{"formula": "monoclinic Mg3BaGe8O20", "sg": "Pm", "xc": "GGA-PBEsol", "remark": "doubtful: two programs disagree under PBEsol", "harmonic mean of the directional hole effective masses [m₀]": 2.584}